Computed values

ZnSc2Se4 (Fd-3m), temperature: 300, carriers: electrons, doping: 19; r²SCAN; ratio of the maximum n-type power factor along the best axis to the worst-axis power factor at the same carrier concentration (AMSET, 300 K): 1.0; maximum n-type thermoelectric figure of merit at 300 K for an assumed κ<sub>L</sub>: 0.14; electron DP constant: 1.2 eV; high-frequency dielectric constant used as input to AMSET: 8.0
hexagonal LiGa<sub>2</sub>SbSe<sub>2</sub> (P6<sub>3</sub>mc), temperature: 300, carriers: electrons, doping: 19; r²SCAN; ratio of the maximum n-type power factor along the best axis to the worst-axis power factor at the same carrier concentration (AMSET, 300 K): 6.4; maximum n-type thermoelectric figure of merit at 300 K for an assumed κ<sub>L</sub>: 0.26; electron DP constant: 5.5 eV; high-frequency dielectric constant used as input to AMSET: 7.6